Calculated properties

(0001) face of ruthenium with 25% of its hcp hollows filled by oxygen in a 2×2 superstructure, surface O atom (bonded to 2 Ru, and to C of the adsorbate; 0.6 Å above the adsorbate-free surface's top heavy atom) beside intact adsorbed benzaldehyde, adsorbate coverage of 0.99 per nm² / RPBE ΔSCF on r²SCAN+rVV10 geometries (remark: its lab check passed, but had no case like this; a bond of the surface opens) / O 1s core-level binding energy relative to E$_F$ (calibrated against one experimental peak): 530.54 eV
Ir(111) slab with a p(2×2) array of O adatoms in threefold fcc positions (¼ monolayer), O atom (in OH; bonded to H, and to Ir of the surface; accepting an H bond from O) of reacted H2O2 (split into 2 × OH (on Ir)), adsorbate coverage of 0.98 per nm² / RPBE ΔSCF on r²SCAN+rVV10 geometries (remark: other products may be lower) / O 1s core-level binding energy relative to E$_F$ (calibrated against one experimental peak): 530.24 eV
InGaZnO$_4$ (amorphous, bare surface), surface O atom (bonded to 3 Zn, and to Si of the adsorbate; 1.6 Å below the adsorbate-free surface's top heavy atom) beside intact adsorbed SiCl4, adsorbate coverage of 0.86 per nm² / HSE06 ΔSCF on r²SCAN+rVV10 geometries (remark: its lab check passed, but had no case like this; one small patch, and a learned potential made the glass; at best metastable, as a reacted form is lower) / O 1s binding energy (referenced to the vacuum level of the adsorbate-free surface, calibrated to one measured line): 537.38 eV / O 1s BE shift from the substrate signal: 1.33 eV
clean W(110) surface, O atom (in C2H4O; bonded to H and C, and to W of the surface) of reacted acetic acid (split into C2H4O (on W) and O (on W)), adsorbate coverage of 0.88 per nm² / RPBE ΔSCF on r²SCAN+rVV10 geometries (remark: its lab check passed, but had no case like this; other products may be lower) / O 1s core-level binding energy relative to E$_F$ (calibrated against one experimental peak): 532.85 eV
amorphous HfO$_2$ surface at a coverage of 6.7 OH per nm², surface O atom (bonded to 3 Hf, and to Hf of the adsorbate; 3.7 Å below the adsorbate-free surface's top heavy atom; one of 2 alike) beside intact adsorbed HfF4, adsorbate coverage of 0.84 per nm² / HSE06 ΔSCF on r²SCAN+rVV10 geometries (remark: its lab check passed, but had no case like this; one small patch, and a learned potential made the glass) / O 1s binding energy (referenced to the vacuum level of the adsorbate-free surface, calibrated to one measured line): 535.00 eV / O 1s BE shift from the substrate signal: 0.65 eV
hydrogen-passivated Si$_{0.5}$Ge$_{0.5}$(100)-2×1 surface (one H on each dimer atom), O atom (in O3Ru; bonded to Ru, and to Si of the surface) of reacted RuO4 (split into O3Ru (on Ge and Si) and O (on Si)), adsorbate coverage of 0.82 per nm² / PBEsol ΔSCF on r²SCAN+rVV10 geometries (remark: its lab check passed, but had no case like this; one random arrangement of the alloy; other products may be lower) / O 1s binding energy (referenced to the vacuum level of the adsorbate-free surface, calibrated to one measured line): 535.26 eV
clean Cu(111) surface, O atom (bonded to C; one of 2 alike) of intact adsorbed CoCp(CO)2, adsorbate coverage of 1.14 per nm² / PBEsol ΔSCF on r²SCAN+rVV10 geometries (remark: its lab check passed, but had no case like this) / O 1s core-level binding energy relative to E$_F$ (calibrated against one experimental peak): 531.75 eV
amorphous SiO$_2$ surface with Si-CH$_3$ species at an areal density of 4.1 nm⁻², surface O atom (bonded to 2 Si, and to Hf of the adsorbate; 1.5 Å below the adsorbate-free surface's top heavy atom; one of 2 alike) beside intact adsorbed HfBr4, adsorbate coverage of 0.69 per nm² / HSE06 ΔSCF on r²SCAN+rVV10 geometries (remark: its lab check passed, but had no case like this; one small patch, and a learned potential made the glass) / O 1s binding energy (referenced to the vacuum level of the adsorbate-free surface, calibrated to one measured line): 537.80 eV / O 1s BE shift from the substrate signal: 0.52 eV